According to DFT-PBE, Co5Cu (P-3m1) has an electronic DOS in a window of about ±0.2 eV centered on the Fermi energy of 1.060 states/eV per atom, a degree of spin polarisation around EF of -70.10 % and a largest local spin magnetic moment μ_spin of 1.655 μB.
According to DFT (LDA), CoZnO2 (P3m1) (-1% biaxial strain in the (0001) plane) (remark: not the ground state; doubtful: the average over energy may be far from the value at the Fermi level itself, and can even change the other way) has an electronic DOS in a window of about ±0.2 eV centered on the Fermi energy of 0.622 states/eV per atom.
At the RPBE level, Ni3Cu3Sn2 (Pm) (+1.5% uniaxial strain along [001], other dimensions held) shows an electronic DOS in a window of about ±0.2 eV centered on the Fermi energy of 0.522 states/eV per atom.
According to DFT-PBE, NbRh (P4/mmm) has an electronic DOS in a window of about ±0.2 eV centered on the Fermi energy of 0.848 states/eV per atom and a mean magnitude of the group velocity on the Fermi surface of 5.910 10⁵ m/s.
At the r²SCAN+D3(BJ) level, MgIn3 (Pm-3m) (on the lattice of NaIn3) shows an electronic DOS in a window of about ±0.2 eV centered on the Fermi energy of 0.359 states/eV per atom.
According to DFT (LDA), TaNb3N4 (P-6m2) (+1.5% biaxial strain in the (10-10) plane, other dimensions held) has an electronic DOS in a window of about ±0.2 eV centered on the Fermi energy of 0.199 states/eV per atom, a strain energy of 12.14 meV atom⁻¹ and an average in-plane normal stress (+ tensile, − compressive) of 12.12 GPa.
According to DFT-PBEsol, LaPb3 (Pm-3m) (on the lattice of LaSn3) has an electronic DOS in a window of about ±0.2 eV centered on the Fermi energy of 0.626 states/eV per atom.
At the DFT-r2SCAN level, TiVRe (Imma) shows an electronic DOS in a window of about ±0.2 eV centered on the Fermi energy of 0.442 states/eV per atom.
At the TPSS level, TiTaC2 (C2/m) (+2.25% uniaxial strain along [001], other dimensions held) shows an electronic DOS in a window of about ±0.2 eV centered on the Fermi energy of 0.296 states/eV per atom.
According to DFT-PBE, RuNiAl4 (R-3m) (+3% biaxial strain in the (10-10) plane) has an electronic DOS in a window of about ±0.2 eV centered on the Fermi energy of 0.543 states/eV per atom.
According to DFT-PBE, a 2D slab of CuCdAsBr has an electronic DOS in a window of about ±0.2 eV centered on the Fermi energy of 0.243 states/eV per atom.
At the DFT-PBE level, rock-salt yttrium monoselenide (Fm-3m) (-1% biaxial strain in the (001) plane) shows an electronic DOS in a window of about ±0.2 eV centered on the Fermi energy of 0.509 states/eV per atom, a mean magnitude of the group velocity on the Fermi surface of 8.218 10⁵ m/s, a strain energy of 3.225 meV atom⁻¹ and an average in-plane normal stress (+ tensile, − compressive) of -2.187 GPa.
According to DFT (LDA), LaAl4 (I4/mmm) (on the lattice of SrAl4) has an electronic DOS in a window of about ±0.2 eV centered on the Fermi energy of 0.512 states/eV per atom.
According to GFN1-xTB (tight binding), NbWS2Se2 (P-6m2) (+1.5% uniaxial strain along [0001]) has an electronic DOS in a window of about ±0.2 eV centered on the Fermi energy of 0.833 states/eV per atom, a strain energy of 1.021 meV atom⁻¹ and a uniaxial stress (tension positive) of 1.080 GPa.
According to vdW-DF-C09, Ru2Cl3Br3 (Amm2) (+3% uniaxial strain along [100]) has an electronic DOS in a window of about ±0.2 eV centered on the Fermi energy of 0.755 states/eV per atom, a strain energy of 6.730 meV atom⁻¹ and a uniaxial stress (tension positive) of 2.783 GPa.
At the r²SCAN+rVV10 level, SnNb2S6 (P-3m1) shows an electronic DOS in a window of about ±0.2 eV centered on the Fermi energy of 0.472 states/eV per atom.
According to DFT-PBE, CoAuNi2Si4 (Pm) (-3% biaxial strain in the (001) plane) has an electronic DOS in a window of about ±0.2 eV centered on the Fermi energy of 0.333 states/eV per atom.
According to DFT-PBEsol, Cd2BiBr (P3m1) has an electronic DOS in a window of about ±0.2 eV centered on the Fermi energy of 0.193 states/eV per atom and a mean magnitude of the group velocity on the Fermi surface of 4.407 10⁵ m/s.
According to DFT-PBE, Pd2Ag (Cmcm) (at 8 GPa) has an electronic DOS in a window of about ±0.2 eV centered on the Fermi energy of 0.856 states/eV per atom.
At the DFT-r2SCAN level, HfTa2W2Cr (C2/m) (on the lattice of TiTa2W2Cr) shows an electronic DOS in a window of about ±0.2 eV centered on the Fermi energy of 0.404 states/eV per atom.
According to DFT (LDA), Co2RuSi6 (Immm) has an electronic DOS in a window of about ±0.2 eV centered on the Fermi energy of 0.439 states/eV per atom.
At the DFT-PBE level, W2ZrSi2 (I4/mmm) shows an electronic DOS in a window of about ±0.2 eV centered on the Fermi energy of 0.783 states/eV per atom.
According to DFT-r2SCAN, LaAu2Si2 (I4/mmm) (-0.5% biaxial strain in the (001) plane) has an electronic DOS in a window of about ±0.2 eV centered on the Fermi energy of 0.257 states/eV per atom, a strain energy of 0.470 meV atom⁻¹ and an average in-plane normal stress (+ tensile, − compressive) of -0.844 GPa.
According to DFT-PBE, AgAu2 (Cmcm) (+1% biaxial strain in the (001) plane, other dimensions held) has an electronic DOS in a window of about ±0.2 eV centered on the Fermi energy of 0.293 states/eV per atom and an average in-plane normal stress (+ tensile, − compressive) of 2.401 GPa.
At the DFT-PBE level, AlNbTe2 (P-3m1) shows an electronic DOS in a window of about ±0.2 eV centered on the Fermi energy of 0.387 states/eV per atom and a mean magnitude of the group velocity on the Fermi surface of 3.737 10⁵ m/s.
At the DFT-PBEsol level, TaNbMoP3 (R3) shows an electronic DOS in a window of about ±0.2 eV centered on the Fermi energy of 0.419 states/eV per atom, an arithmetic mean of the Voigt and Reuss shear moduli of 132.7 GPa, an isotropic Young's modulus in the Voigt–Reuss–Hill (VRH) scheme of 330.4 GPa, an elastic constant C11 of 316.3 GPa, an elastic constant C12 of 118.5 GPa and an elastic constant C13 of 171.1 GPa.
At the DFT-PBE level, GePbCSn (P3m1) shows an electronic DOS in a window of about ±0.2 eV centered on the Fermi energy of 0.510 states/eV per atom and a mean magnitude of the group velocity on the Fermi surface of 6.598 10⁵ m/s.
According to DFT-r2SCAN, SnAg2Cd (Fm-3m) (at 12 GPa) has an electronic DOS in a window of about ±0.2 eV centered on the Fermi energy of 0.305 states/eV per atom.
According to DFT-PBE, NaAuH2O2 (Pm) (at 12 GPa) (remark: doubtful: the cell's symmetry or starting geometry may have kept it from a lower structure) has an electronic DOS in a window of about ±0.2 eV centered on the Fermi energy of 0.089 states/eV per atom.
At the DFT (LDA) level, Ni2PtCuAl2 (P-4m2) (at 20 GPa) shows an electronic DOS in a window of about ±0.2 eV centered on the Fermi energy of 0.557 states/eV per atom.
At the DFT-PBEsol level, LiGeSi (R3m) shows an electronic DOS in a window of about ±0.2 eV centered on the Fermi energy of 0.287 states/eV per atom and a mean magnitude of the group velocity on the Fermi surface of 7.689 10⁵ m/s.
At the DFT-PBEsol level, Ru2Ni2SiGe (P3m1) (at 2.5 GPa) shows an electronic DOS in a window of about ±0.2 eV centered on the Fermi energy of 0.654 states/eV per atom.